Q: What does DD-RSH-CAM, with the vacuum from r²SCAN+rVV10 give for UO2Cl2 (101) (Pnma, #62)?
A: The IP (DD-RSH-CAM) is 9.39 eV and the DD-RSH-CAM electron affinity is 4.11 eV.

Q: What does HSE06 give for TaLi7O6 (R3, #146)?
A: The computed electronic band gap is 6.13 eV.

Q: What does r²SCAN+U+rVV10 give for V4Li2O11 (P-1, #2)?
A: The incompressibility is 26 GPa.

Q: What does the study of a defect (r²SCAN, against HSE06's band edges) give for the F_i defect in Zn3MgO4 (Cm, #8)?
A: The ΔEf of the defect at midgap under optimal growth conditions for its formation is 2.45 eV and the fluorine interstitial defect formation energy relative to the pure element, with the Fermi level at midgap is -0.88 eV.

Task: estimate the r²SCAN+rVV10 result for In5Ge4Se14 (001) (C2/m, #12).
Answer: work function φ 6.14 eV

Q: What does r²SCAN give for Zr4AlN3 (P6_3/mmc, #194)?
A: The volume is 14.2 Å³/atom.

Q: What does r²SCAN give for Mg2RhSn (P63/mmc)?
A: The modulus of rigidity is 44 GPa and the modulus of elasticity is 112 GPa.

Task: estimate the r²SCAN+U result for MoNi2O6 (P-31m, #162).
Answer: computed smallest direct band-gap energy Eg,dir 1.38 eV

Q: What does r²SCAN give for ZnPbO2 (Pnnm, #58)?
A: The computed smallest direct band-gap energy Eg,dir is 2.90 eV.

Q: What does r²SCAN give for Rh4Y5 (121) (Pnma, #62)?
A: The work function φ is 2.78 eV.

Q: What does HSE06 give for LuSbBr3 (P-3, #147)?
A: The computed electronic band gap is 1.45 eV.

Q: What does r²SCAN+rVV10 give for Ru4W2Ta3KAs2 (P4/mmm, #123)?
A: The computed electronic band gap is 0.00 eV.

Task: estimate the r²SCAN result for Ga7AgGd8O24 (110) (P-1, #2).
Answer: surface energy σ 1.19 J/m²

Task: estimate the r²SCAN result for AgMgZnF5 (C2/c).
Answer: E_f -2.66 eV atom⁻¹

Task: estimate the r²SCAN+U result for W3Sc7O20 (P2, #3) (no spin).
Answer: E_f -3.18 eV atom⁻¹

Q: What does r²SCAN give for the (100) surface of Ac (Fm-3m)?
A: The work function φ is 2.58 eV.

Q: What does r²SCAN+rVV10 give for NiCaAs (I4_1md, #109)?
A: The crystal density is 5.12 g/cc, the E_hull (compound itself excluded from the hull) is 2 meV/atom, the cohesion energy is 4.30 eV atom⁻¹ and the D(EF) is 0.46 per eV per atom.

Task: estimate the r²SCAN+rVV10 result for InSbSe2 (R-3m, #166).
Answer: magnetic moment 0.00 Bohr magnetons per atom

Q: What does r²SCAN give for MnN (331) (F-43m, #216)?
A: The surface energy σ is 1.32 J/m².

Q: What does HSE06 give for zinc blende GeSi?
A: The computed smallest direct band-gap energy Eg,dir is 2.62 eV.

Task: estimate the r²SCAN result for SnZrO4 (P2/c, #13).
Answer: weighted surface energy of the Wulff shape 1.39 J/m², Wulff area fraction of the main facet family 31 %, flatness of the minimum-surface-energy crystal shape 1.07, Wulff shape elongation 1.06, Wulff shape sphericity Ψ 0.93 and formation energy of a 5 nm nanoparticle -2.630 eV atom⁻¹

Task: estimate the r²SCAN+U+rVV10 result for the (110) surface of MoSiO5 (Pnma).
Answer: ionization potential 8.70 eV

Task: estimate the HSE06 result for AlInP2 (Pmc2_1, #26).
Answer: volume 22.9 Å³/atom

Q: What does r²SCAN give for CdSi20As2 (P-3m1, #164)?
A: The magnetic moment is 0.00 Bohr magnetons per atom.